Computed values

Ca₅Pd₂ in C2/c by DFT (r2SCAN) => phonon energy below which half of the resistivity at 77 K lies 7.9 meV